crystal	symmetry	theory	remark	energy of mixing from CdTe and CdSe in the F-43m structure [meV/atom]
Cd4Te3Se	No. 215	rSCAN	doubtful: it includes the strain energy of another functional's geometry	10.91
Cd4TeSe3	P-43m	r²SCAN+rVV10	doubtful: it includes the strain energy of another functional's geometry	11.12